Calculations on a sheet of ε-InSe (P-6m2) (1 layer) with PBEsol+D3(BJ) yield a direction-averaged hole mass mh (harmonic mean) of 3.881 m0. With DFT (r2SCAN), we obtain for a slab cut parallel to the (111) plane of Hf3Si (t ≈ 7 Å, outermost Hf atoms replaced with Ni) a N(E) within ~0.2 eV of EF of 0.860 states/eV per atom. Calculations on tetragonal Sc3Au2Cu (P4/mmm, #123) with hybrid DFT (HSE06) yield a N(E) within ~0.2 eV of EF of 0.500 states/eV per atom. Calculations on the (10-10) facet of rhombohedral Rb2CdSnCl6 (R-3, #148) (4.4 Å thick layer) with r2SCAN+rVV10 yield an E_vac − E_VBM of 6.50 eV.